First-principles data

| crystal | symmetry | method | remark | size of the spin polarisation at Fermi level [%] |
|---|---|---|---|---|
| LaNbS₄ | P1̄ | r²SCAN+rVV10 | - | 0.00 |
| Li₂CoN | P3̄m1 | r2SCAN | - | 0.00 |
| ZrCoPd₂ | Pm | r2SCAN | the magnetic order is undecided | 24 |
| Pt3AgO | P2/m | r2SCAN | the magnetic order is undecided | 9 |